DFT (r2SCAN) predicts that Rh_Ca in PbCl2-type calcium fluoride (1 in every 8 substituted) has a net spin magnetisation per cell of 3 μ_B and a maximum local spin moment of 2.375 μ_B.